| formula | case | method | remark | result |
|---|---|---|---|---|
| Rh(Me-amd)(CO)₂* → Rh(CH₃NC(CH₃)NCH₂)(CO)₂* + H* over Rh(111) at 5.7 preadsorbed NH per nm² | 1.57 nm² cell, Me-amd: N,N'-dimethylacetamidinate | harmonic transition-state theory on optB88-vdW//rev-vdW-DF2 | the same calculation in rev-vdW-DF2 missed its lab check on clean surfaces' barriers; may be too fast, as any rise to the separated fragments isn't counted | log10 of the forward rate constant in s⁻¹ (200 °C) 3.3; log10 of the forward rate constant in s⁻¹ (300 °C) 4.6; log10 of the forward rate constant in s⁻¹ (400 °C) 5.6; log10 of the reaction probability per collision from the gas (300 °C, if the layer doesn't block it) 0.0 |
| gaseous Te(NEtMe)2 | name: bis(ethylmethylamido)tellurium | binary-encounter-Bethe (BEB) theory on Hartree-Fock orbitals with an ωB97M-V threshold | not checked against measurements | total electron-impact ionization cross section at 8 eV 0.0657 Å²; total electron-impact ionization cross section at 10 eV 0.912 Å²; total electron-impact ionization cross section at 12 eV 2.11 Å²; total electron-impact ionization cross section at 15 eV 4.40 Å²; total electron-impact ionization cross section at 20 eV 9.75 Å²; total electron-impact ionization cross section at 30 eV 17.7 Å² |
| homogeneous gas-phase protolytic reaction between Ta(CH₃O)(CH₃)₂Cl₂ and CH₃OH producing Ta(CH₃O)₂(CH₃)Cl₂ and CH₄ | - | transition-state theory with Eckart tunneling on ωB97M-V//ωB97X-D3(BJ) | this method missed its lab check on rates | log10 of the reaction probability per collision (100 °C, high-pressure limit) -8.2; log10 of the reaction probability per collision (200 °C, high-pressure limit) -7.8; log10 of the reaction probability per collision (300 °C, high-pressure limit) -7.5; log10 of the reaction probability per collision (400 °C, high-pressure limit) -7.3 |
| tetragonal W₂N of β-Mo₂N type, bare (001) surface | ordered monolayer of the carboxylic acid C5H10O2 (R-COOH → RCOO* + ½ H2, R = butyl), coverage 5.46 molecules nm⁻², 1 per surface cell | rev-vdW-DF2 | this kind of calculation missed its lab check; such changes were mostly too negative | change in work function on coating -1.58 eV |